First-principles data

MACE-MPA-0 (machine-learned potential) predicts that Ta4VC5 (C2/m, #12) (at 6 GPa) has a V/N of 11 Å^3/atom.

HSE06@PBE gives Al8As7Bi (Pmm2, #25) a calculated band gap Eg of 1.2 eV.

PET-OMAD-S (machine-learned potential) predicts that RuSi2 (Fm-3m, #225) (on the lattice of CoSi2) has a B0 of 376 GPa.

PBE+U predicts that FeSeO3F (P21/c, #14) has a maximum spin magnetic moment on a single atom of 4.330 Bohr magnetons.

r2SCAN meta-GGA predicts that HfTiN2 (Pmmn) (-2% biaxial strain in the (001) plane) has a density of states within about 0.2 eV of the Fermi energy of 0.344 states/eV per atom, an E_strain of 15.76 meV/atom and an average in-plane stress (tensile positive) of -12.18 GPa.

PET-OMat-S (machine-learned potential) gives Co2PtNi (Cmmm, #65) a V/N of 12 Å^3/atom.

PET-MAD-S 1.6 (machine-learned potential) gives Zn2Cd4SeTe5 (Pmm2, #25) a B0 of 42 GPa.

DFT (PBEsol) predicts that a two-dimensional structure of ZrSSe (+2% biaxial strain in its plane) has an electron band mass of 0.47 m_0.